Computed values

With r2SCAN+rVV10, we obtain for a gain peak (mostly the up-and-down vibration of H bonded to three Mo) in the infrared difference spectrum (after less before, reacting groups only, field normal to the surface, 20 cm-1 line width) of the step H2O → OH* + H* (H2O dissociates at a bond to H) on bare Mo(110) (1.1 nm² cell) (remark: not checked against measurements; the product may have lower forms) an infrared intensity gained (per cell, as that of one line of the same height) of 1.3 km/mol.